According to DFT-r2SCAN, rhombohedral Cu₂Ni₃ (space group R-3m, #166) has a net moment of 0.00 μB/atom.
According to r2SCAN+U, monoclinic Ru₂CoSr₆O₁₂ (space group C2/m, #12) has a net moment of 0.00 μB/atom.
According to DFT-r2SCAN, monoclinic BiNiY₄ (space group P2₁/m, #11) has a net moment of 0.12 μB/atom.
According to DFT-r2SCAN, cubic MnMoV₂ (space group Fm-3m, #225) has a net moment of 0.12 μB/atom.